First-principles data

Formula, Space group, System, Functional, Average volume per atom [Å³ per atom]
monoclinic SiSSe, "P21/c, monoclinic", -, LDA, 23.2
orthorhombic KCO2H, "Cmcm, orthorhombic", -, HSE06, 14.3
triclinic In2GaBP4, "P1, triclinic", -, PBEsol, 20.0
hexagonal In3Sb2Te, "P63/mmc, hexagonal", -, PET-MAD-S 1.6 (machine-learned potential), 28.8
Zr3Ni2Si3Ge, Cm, -, PBEsol, 15.3
orthorhombic Nb4Mo2Si3Ge, "Amm2, orthorhombic", -, r2SCAN, 15.5
tetragonal VRu8, "I4/mmm, tetragonal", -, r2SCAN, 13.5
Ba2Sr2Se3Te, Pmmm, -1% biaxial strain in the (001) plane, PBEsol, 34.1
monoclinic AsOF, "Cc, monoclinic", at 8 GPa, r²SCAN+D3(BJ), 12.6
tetragonal VRhPtPd, "P4mm, tetragonal", -, PET-OMat-S (machine-learned potential), 14.5
1T-SiTe2, "P-3m1, trigonal", +3% uniaxial strain along [11-20], rVV10, 28.9
monoclinic Sr3WS6, "C2/m, monoclinic", -, r2SCAN, 25.7
cubic SrZnYTaO6, "F-43m, cubic", -, HSE06, 12.5
InGa3N4, R3m, -, GFN1-xTB (tight binding), 13.9
FeCoPtNi, Pmmm, -, PET-OMat-S (machine-learned potential), 12.4
tetragonal Ti4Ir2Co4NiPtAl4, "I-42m, tetragonal", -2% uniaxial strain along [001], r2SCAN, 13.3
monoclinic InGaPAs, "Cm, monoclinic", +3% uniaxial strain along [001], LDA, 23.9
trigonal KPdAu3C6N6, "P312, trigonal", -, BEEF-vdW, 20.3
orthorhombic Zr6Co4Si3Ge3, "Amm2, orthorhombic", -, r2SCAN, 15.9
tetragonal LiTiHf2O6, "I4/m, tetragonal", -, SevenNet-0 (machine-learned potential), 10.5
CsLiZrF6, P312, -3% biaxial strain in the (0001) plane, r2SCAN, 17.9
YNiGe2, Cmcm, +2% biaxial strain in the (010) plane, PET-OMAD-S (machine-learned potential), 17.5
trigonal Re3S5Se, "P3m1, trigonal", -, r²SCAN+D3(BJ), 18.6
hexagonal ZrTiMo2S8, "P-6m2, hexagonal", -, rev-vdW-DF2, 19.1